DFT results

[r2SCAN+rVV10] MgGaBi in F-43m: energy separation between the two highest valence bands = 0.57 eV
[r2SCAN+rVV10] C18H28N2Si2 in P-1: energy separation between the two highest valence bands = 0.43 eV
[r2SCAN meta-GGA] Sr3Y2UN6 in C2/m: energy separation between the two highest valence bands = 0.00 eV
[r2SCAN meta-GGA] tetragonal silver indium sulfide: energy separation between the two highest valence bands = 0.11 eV